DFT results

According to PBEsol ΔSCF on r2SCAN+rVV10 geometries, a Cl atom (in AlCl; bonded to Al) of the adsorbed product of the step O-H* + O-AlCl2* → (O)2AlCl* + HCl (earlier: AlCl3 monomer binds at O-H and loses Cl as HCl) on hydroxylated α-cristobalite SiO2(101) (single silanols, 4.9 OH/nm²) (θ = 0.61 nm⁻²) (remark: its lab check passed, but had no case like this; the product may have lower forms) has a Cl 2p3/2 binding energy (referenced to the vacuum level of the adsorbate-free surface, calibrated to one measured line) of 204.97 eV.